Task: estimate the r2SCAN with HSE06 band edges result for Mg substituting for Ga in Ga2SiSe (I-42d, No. 122).
Answer: charge-state transition level (0/1−) referenced to the VBM 0.36 eV and charge-state transition level (0/1−) under the CBM 1.39 eV